CsPaN2 (R-3m) by r2SCAN + spin-orbit coupling → spin-splitting energy ΔE (VB) 0.00 meV, linear-in-k valence-band spin-splitting parameter 0.00 eV Å, conduction-band spin splitting Δc 0.00 meV, spin-splitting parameter α of the conduction band 0.00 eV Å
YScIn (P6₃/mmc) by r2SCAN → minimum scandium–indium bond distance d_min 2.98 Å, first-neighbor distance r(Y–Y) 3.35 Å